Computed values

adsorbate-free Ru (0001) facet, Br atom (bonded to 3 Ru of the surface) of adsorbed atomic Br, coverage 0.99 per nm² / PBEsol ΔSCF on r²SCAN+rVV10 geometries / Br 3d5/2 core-level binding energy relative to E<sub>F</sub> (calibrated against one experimental peak): 69.40 eV
Ir(111)-(2×2)-O (θ = 1/4, fcc sites), Ti atom (bonded to 4 Cl, and to O of the surface) of intact adsorbed TiCl4, coverage 0.98 per nm² / PBEsol ΔSCF on r²SCAN+rVV10 geometries (remark: not checked against measurements; less sure for a transition metal in a compound) / XPS chemical shift of Ti 2p3/2 vs. Ti bonded to 4 Cl in TiCl<sub>4</sub>(g) (adsorbate-free surface work function added): -3.24 eV
single Zr adatom on a free-standing h-BN monolayer containing a divacancy / rev-vdW-DF2 on r²SCAN+rVV10 geometries (remark: the same calculation in r2SCAN+rVV10 missed its lab check) / E<sub>sheet</sub> + E<sub>free</sub> atom − E<sub>sheet</sub>+atom at the most stable site: 9.34 eV / energy at the most stable site relative to an adatom on the pristine sheet: -8.25 eV
M-phase (P21/c) HfO<sub>2</sub> (111) film with 8 layers of metal ions and vacuum on both sides, bare / r²SCAN+rVV10 (remark: not checked against measurements) / surface energy per unit area (mean of both faces): 1.73 J/m2 / energy above the bulk monoclinic (P21/c) polymorph: 328.0 meV per cation / size of the vacuum-level shift from one face to the other: 0.00 eV
amorphous InGaZnO<sub>4</sub> quenched at 270 K/ps, interstitial H (charge 0; as H on metal; nearest metals Zn at 1.8 Å, Ga at 2.0 Å, Zn at 2.7 Å, In at 3.1 Å and Ga at 3.1 Å) / LAK on r²SCAN geometries (remark: not checked against measurements; a learned potential made the glass; the structure isn't a minimum in HSE06; this form is never the stable one in HSE06) / standard deviation σ of the entire In, Ga and H hyperfine pattern in ESR: 19.3 mT / square root of the second central moment of the full EPR spectrum due to In, Ga and H hyperfine interactions without the nucleus contributing most: 7.9 mT / effective fraction of the ~170-atom cell over which the spin is delocalised (participation ratio): 0.034
neutral Ar atom interacting with a neutral Cs atom in vacuum, lowest electronic state found, positive if the Cs end is positive / scalar-relativistic r²SCAN / dipole moment at a separation of 0.6 Å: -2.49 D / dipole moment at a separation of 0.7 Å: -0.27 D / dipole moment at a separation of 0.8 Å: 1.08 D / dipole moment at a separation of 0.9 Å: 0.02 D / dipole moment at a separation of 1 Å: -0.10 D / dipole moment at a separation of 1.1 Å: 0.88 D
rutile SnO<sub>2</sub>, Ni on the Sn site, with the pure elements as reservoirs / rev-vdW-DF2 with HSE06 band edges (remark: not checked against measurements) / defect formation energy E^f for a mid-gap Fermi level: 3.89 eV / ground-state defect charge for E<sub>F</sub> − E<sub>V</sub> = E<sub>g</sub>/2: 0.00 e
Heusler YAu<sub>2</sub>In, r2SCAN structure / r²SCAN + spin-orbit coupling / Fermi velocity averaged over the Fermi surface: 9.41 ×10⁵ m/s
gas-phase reaction As(nPr)3 → AsH(nPr)2 + propene / ωB97M-V//PBE0-D3(BJ) (remark: not checked against measurements) / reaction enthalpy at 298 K: 97.7 kJ mol⁻¹ / Gibbs free energy of reaction at 298 K and 1 bar: 43 kJ mol⁻¹ / Gibbs free energy of reaction at 500 K and 1 bar: 3 kJ mol⁻¹ / Gibbs free energy of reaction at 700 K and 1 bar: -37 kJ mol⁻¹
gaseous B(SiMe3)Cl2⁻, doublet, anion of: dichloro(trimethylsilyl)borane / ωB97X-D3(BJ) / zero point energy (ZPE): 3.166 eV
SrTiO<sub>3</sub>/SrHfO<sub>3</sub> superlattice (perovskite structure, (001) orientation), 1 and 1 cation planes in turn, stress-free, space group Pc, pseudocubic axes a ≤ b / DFT (PBEsol) (remark: the same calculation in r2SCAN+rVV10 missed its lab check; the cell is polar, so this may be a frozen ferroelectric's response; its symmetry isn't settled; omits the quantum motion that keeps real SrTiO3 non-polar) / soft TO mode frequency for E ∥ a: 24 1/cm / soft phonon frequency for polarization along b: 24 1/cm / soft-mode frequency ω<sub>s</sub> in the c direction: 185 1/cm / ratio of the soft-mode dielectric strength to the ionic permittivity along a: 0.12 / soft-mode share of the b-axis lattice permittivity: 0.12 / soft-mode dielectric strength normalised to the sum over all polar phonons (E ∥ c): 0.59
Σ37 (610)[001] symmetric tilt grain boundary in rock-salt MgO / hybrid DFT (HSE06) (remark: not checked against measurements) / grain-boundary energy, γ<sub>GB</sub>: 1.544 J/m2
Σ83 (735)[11-2] symmetric tilt grain boundary in fcc Ag / r²SCAN + Landauer transport (remark: this method missed its lab check) / RA: 0.219 fΩ m² / mean electron reflection probability: 16.2 % / area-normalised Landauer conductance, G/A: 0.7368 ×10¹⁵ S/m²
the reaction NH2NH* → NHNH* + H* on Cu(111) / optB88-vdW//rev-vdW-DF2 (remark: the same calculation in rev-vdW-DF2 missed its lab check) / transition-state energy relative to the adsorbed reactant: 1.53 eV
BMe3 adsorbed on bare cubic TaN(100), distorted, coverage 0.65 per nm², intact / r²SCAN+rVV10 (remark: this method missed its lab check; the thin slab distorts; the surface is metastable, as it has a lower form) / adsorption energy (negative if bound): -1.45 eV
gas-phase reaction Ga(OEt) → GaH + MeCHO / PBE0-D3(BJ) (remark: not checked against measurements; the saddle lies below the separated products) / single-step barrier height in enthalpy at 298 K: 168.0 kJ mol⁻¹ / S<sub>TS</sub> − S<sub>reactants</sub> at 298 K and 1 bar, single step: 16 J/(mol K)